Relaxed structures from a DFT study of ZrCl4 adsorbed on AlN(10-10), with one NH2 on each top Al and one H on each top N

They can include metastable forms and reference structures, such as a clean host or a free molecule. Learned potentials proposed many of the starting structures, and made any amorphous part.

A slab (Al48Cl4H36N60Zr), relaxed in r2SCAN+rVV10 with the first 72 atoms held:
149
Lattice="10.556 0 0 -4.6852 8.7729 0 0 0 35" pbc="T T F"
H 1.182 0.505 5
H 3.92 1.971 5
H 6.657 3.428 5
H -1.161 4.895 5
H 1.577 6.352 5
H 4.315 7.818 5
H 2.739 0.37 5.476
H 5.476 1.83 5.475
H 8.215 3.294 5.476
H 0.396 4.754 5.475
H 3.135 6.218 5.476
H 5.872 7.679 5.476
N 1.778 0.233 5.77
N 4.515 1.695 5.77
N 7.253 3.156 5.771
N -0.566 4.62 5.77
N 2.173 6.081 5.771
N 4.91 7.544 5.77
H 8.093 1.277 6.665
H 0.274 2.738 6.665
H 3.012 4.201 6.665
H 5.75 5.662 6.665
H -2.068 7.125 6.665
H 0.67 8.586 6.665
Al 1.391 0.721 7.49
Al 4.128 2.183 7.49
Al 6.866 3.645 7.49
Al -0.952 5.107 7.49
Al 1.786 6.569 7.49
Al 4.524 8.031 7.49
N 8.298 0.921 7.607
N 0.48 2.384 7.607
N 3.218 3.846 7.607
N 5.955 5.308 7.607
N -1.863 6.77 7.607
N 0.875 8.232 7.607
N 3.023 0.95 8.423
N 5.761 2.412 8.423
N -2.057 3.875 8.423
N 0.681 5.337 8.423
N 3.418 6.799 8.423
N -4.4 8.261 8.423
Al 6.633 0.752 8.457
Al 9.371 2.214 8.457
Al 1.553 3.676 8.457
Al 4.29 5.138 8.457
Al 7.028 6.6 8.457
Al -0.79 8.062 8.457
Al 0.003 0.001 10.213
N 6.924 0.212 10.232
Al 2.741 1.463 10.213
N -0.894 1.674 10.232
Al 5.479 2.925 10.213
N 1.843 3.136 10.232
Al -2.339 4.387 10.213
N 4.581 4.598 10.232
Al 0.398 5.849 10.213
N -3.237 6.06 10.232
Al 3.136 7.311 10.213
N -0.499 7.522 10.232
Al 5.278 0.001 11.131
N 1.648 0.213 11.116
Al 8.016 1.463 11.131
N 4.386 1.676 11.116
Al 0.198 2.925 11.131
N 7.124 3.138 11.116
Al 2.936 4.387 11.131
N -0.695 4.6 11.116
Al 5.673 5.849 11.131
N 2.043 6.062 11.116
Al -2.145 7.311 11.131
N 4.781 7.524 11.116
Al 1.37 0.73 12.907
N 8.291 0.943 12.917
Al 4.11 2.195 12.905
N 0.474 2.404 12.918
Al 6.846 3.656 12.909
N 3.215 3.87 12.917
Al -0.975 5.119 12.904
N 5.952 5.33 12.92
Al 1.768 6.58 12.907
N -1.867 6.793 12.921
Al 4.501 8.043 12.906
N 0.873 8.253 12.923
Al 6.652 0.731 13.823
N 3.024 0.941 13.799
Al 9.381 2.195 13.821
N 5.753 2.402 13.81
Al 1.567 3.655 13.814
N -2.063 3.874 13.807
Al 4.308 5.117 13.824
N 0.672 5.331 13.801
Al -3.514 6.58 13.823
N 3.412 6.793 13.816
Al -0.773 8.04 13.818
N 6.145 8.251 13.803
Al -0.013 0.034 15.577
N 6.927 0.21 15.618
Al 2.723 1.489 15.571
N 9.642 1.673 15.601
Al 5.47 2.952 15.587
N 1.848 3.138 15.592
Al -2.351 4.409 15.589
N 4.589 4.602 15.608
Al 0.383 5.854 15.578
N -3.228 6.071 15.616
Al 3.127 7.332 15.593
N -0.496 7.516 15.622
N 1.657 0.204 16.399
N 4.394 1.653 16.438
N 7.131 3.128 16.422
N -0.682 4.572 16.431
N 2.049 6.037 16.419
N 4.795 7.51 16.445
Al 0.216 2.882 16.538
Al 2.952 4.358 16.534
Al -2.147 7.33 16.514
Al 0.602 8.753 16.516
Al 8.014 1.465 16.561
Al 5.698 5.819 16.564
H 1.425 0.649 17.315
H 6.911 3.531 17.35
H 4.201 1.901 17.413
H -0.743 4.831 17.422
H 1.855 6.213 17.406
H 4.67 7.799 17.416
N 0.502 2.199 18.182
N 8.08 1.167 18.348
N 3.179 4.096 18.299
N 5.971 5.221 18.256
N 0.836 8.368 18.341
N -2.041 7.046 18.368
H 1.607 7.718 18.482
H 5.109 4.83 18.64
H -2.154 6.067 18.623
H 5.938 0.453 18.718
H -0.292 1.878 18.72
H 1.179 2.613 18.807
H 3.502 3.265 18.774
H -2.867 7.498 18.763
H 8.367 0.366 18.891
H 7.998 1.943 18.993
H 2.581 4.582 18.956
H 6.443 5.696 19.011
Cl 0.374 5.444 19.488
Cl 3.243 1.132 19.804
Zr -0.536 7.672 20.091
Cl -2.256 6.846 21.528
Cl 1.274 8.206 21.54

A slab (Al48Cl4H36N60Zr), relaxed in r2SCAN+rVV10 with the first 72 atoms held:
149
Lattice="10.556 0 0 -4.6852 8.7729 0 0 0 35" pbc="T T F"
H 1.182 0.505 5
H 3.92 1.971 5
H 6.657 3.428 5
H -1.161 4.895 5
H 1.577 6.352 5
H 4.315 7.818 5
H 2.739 0.37 5.476
H 5.476 1.83 5.475
H 8.215 3.294 5.476
H 0.396 4.754 5.475
H 3.135 6.218 5.476
H 5.872 7.679 5.476
N 1.778 0.233 5.77
N 4.515 1.695 5.77
N 7.253 3.156 5.771
N -0.566 4.62 5.77
N 2.173 6.081 5.771
N 4.91 7.544 5.77
H 8.093 1.277 6.665
H 0.274 2.738 6.665
H 3.012 4.201 6.665
H 5.75 5.662 6.665
H -2.068 7.125 6.665
H 0.67 8.586 6.665
Al 1.391 0.721 7.49
Al 4.128 2.183 7.49
Al 6.866 3.645 7.49
Al -0.952 5.107 7.49
Al 1.786 6.569 7.49
Al 4.524 8.031 7.49
N 8.298 0.921 7.607
N 0.48 2.384 7.607
N 3.218 3.846 7.607
N 5.955 5.308 7.607
N -1.863 6.77 7.607
N 0.875 8.232 7.607
N 3.023 0.95 8.423
N 5.761 2.412 8.423
N -2.057 3.875 8.423
N 0.681 5.337 8.423
N 3.418 6.799 8.423
N -4.4 8.261 8.423
Al 6.633 0.752 8.457
Al 9.371 2.214 8.457
Al 1.553 3.676 8.457
Al 4.29 5.138 8.457
Al 7.028 6.6 8.457
Al -0.79 8.062 8.457
Al 0.003 0.001 10.213
N 6.924 0.212 10.232
Al 2.741 1.463 10.213
N -0.894 1.674 10.232
Al 5.479 2.925 10.213
N 1.843 3.136 10.232
Al -2.339 4.387 10.213
N 4.581 4.598 10.232
Al 0.398 5.849 10.213
N -3.237 6.06 10.232
Al 3.136 7.311 10.213
N -0.499 7.522 10.232
Al 5.278 0.001 11.131
N 1.648 0.213 11.116
Al 8.016 1.463 11.131
N 4.386 1.676 11.116
Al 0.198 2.925 11.131
N 7.124 3.138 11.116
Al 2.936 4.387 11.131
N -0.695 4.6 11.116
Al 5.673 5.849 11.131
N 2.043 6.062 11.116
Al -2.145 7.311 11.131
N 4.781 7.524 11.116
Al 1.369 0.73 12.908
N 8.296 0.944 12.92
Al 4.105 2.193 12.905
N 0.479 2.406 12.917
Al 6.846 3.657 12.905
N 3.212 3.868 12.916
Al -0.971 5.118 12.907
N 5.951 5.33 12.916
Al 1.764 6.579 12.91
N -1.865 6.792 12.919
Al 4.504 8.043 12.907
N 0.871 8.254 12.926
Al 6.655 0.731 13.816
N 3.018 0.939 13.806
Al -1.163 2.196 13.819
N 5.754 2.399 13.798
Al 1.568 3.657 13.824
N -2.062 3.866 13.8
Al 4.303 5.121 13.815
N 0.673 5.333 13.814
Al -3.514 6.581 13.819
N 3.408 6.797 13.812
Al -0.778 8.036 13.825
N 6.144 8.254 13.809
Al -0.008 0.019 15.592
N 6.938 0.211 15.627
Al 2.715 1.487 15.58
N -0.887 1.679 15.605
Al 5.458 2.96 15.565
N 1.845 3.143 15.606
Al -2.353 4.411 15.576
N 4.581 4.608 15.591
Al 0.386 5.852 15.601
N -3.228 6.066 15.595
Al 3.13 7.315 15.598
N -0.489 7.52 15.629
N 1.661 0.186 16.421
N 4.395 1.661 16.417
N 7.121 3.118 16.404
N -0.694 4.567 16.44
N 2.053 6.032 16.446
N 4.789 7.503 16.449
Al 5.28 0.016 16.467
Al 8.032 1.476 16.513
Al 2.964 4.359 16.548
Al 5.701 5.819 16.537
Al 0.222 2.905 16.564
Al -2.142 7.288 16.563
H 6.866 3.484 17.337
H 1.452 0.556 17.362
H 4.188 2 17.369
H -0.916 4.94 17.376
H 1.935 6.328 17.42
H 4.627 7.71 17.442
N 0.655 2.359 18.242
N 3.327 3.824 18.241
N 6.093 5.245 18.201
N 8.396 1.298 18.34
N -1.861 6.727 18.272
H 9.361 0.986 18.471
H 1.624 2.513 18.507
H 7.048 5.277 18.532
H 4.29 3.874 18.559
Cl 0.873 8.319 18.588
H 8.425 2.265 18.673
H -1.02 7.015 18.752
H -2.616 6.867 18.931
H 2.755 4.11 19.025
H 5.49 5.403 18.996
H 0.107 2.443 19.088
Cl 3.811 7.162 19.739
Cl 6.067 2.49 20.25
Zr 7.471 0.528 20.41
Cl 9.378 1.514 21.458
N 1.699 8.4 21.856
H 1.784 7.437 22.159
H 5.598 0.053 22.332
